Calculated properties

Compound	Space group	Case	Method	net spin magnetisation per cell [μ_B]	Maximum spin magnetic moment on a single atom [μ_B]
silicon dioxide	#1	P-on-O substitution (site 1 of 8), 1/16 substitution	revPBE	1	0.314
CuPt-type In0.5Ga0.5P	-	Ti-on-In substitution, 1/7 substitution	DFT (LDA)	0.926	0.814
InGaAl2N4	#8	C-on-N substitution (site 1 of 8), 1/16 substitution	r²SCAN+D4	1	0.330
α-lithium metaborate	-	neutral missing Li atom, 32-atom supercell	DFT-PBEsol	1	0.249